Computed values

Compound; Case; Functional; Remark; Lowest-formation-energy charge state with the Fermi level at the valence band edge of amorphous In₂O₃ [e]; Charge state of lowest formation energy at the conduction band minimum of amorphous In₂O₃ [e]
N-on-O substitutional defect near the amorphous HfO₂/amorphous In₂O₃ heterointerface; at a depth of 2.3 Å in amorphous In₂O₃ from interface 1; HISS; "one site in one model; shallow levels aren't counted; includes a wider rearrangement of the stack; a more oxidized form may be more stable"; 5; -1